First-principles data

* amorphous HfO2 with 6.7 OH per nm², then modified (OH replaced by F: 0.8 per nm²), recoil ejection of HfF from the surface, kick along the outward normal to the group HfF as a whole, which has 6 Hf-O bonds to the surface and whose Hf lies 1.67 Å below the highest atom, 1.19 nm² cell at 0 K, one trajectory after a recoil of 15.4 eV: r2SCAN molecular dynamics (remark: may be off, as the trajectory didn't conserve energy well; the fragment may still share charge with the slab where its flight was stopped; a learned potential made the glass) magnetic moment summed over the atomic spheres of the HfF at 13.3 fs 0.00 Bohr magnetons, magnetic moment summed over the atomic spheres of the HfF at 28.3 fs 0.00 Bohr magnetons, magnetic moment summed over the atomic spheres of the HfF at 44.8 fs 0.00 Bohr magnetons, magnetic moment summed over the atomic spheres of the HfF at 64.3 fs 0.00 Bohr magnetons, magnetic moment summed over the atomic spheres of the HfF at 82.3 fs 0.00 Bohr magnetons, magnetic moment summed over the atomic spheres of the HfF at 107.8 fs 0.00 Bohr magnetons